C₉H₂₅NOPbSi₂ [P-1] was studied in r2SCAN+rVV10, where its density-of-states mass of conduction electrons equals 11 m_0, its Nc at 300 K equals 9.1e+20 cm^-3, its CB1–CB2 separation equals 0.71 eV, its mh equals 24 m_0, its hole DOS effective mass equals 12 m_0 and its effective density of states for holes at T = 300 K equals 1e+21 cm^-3.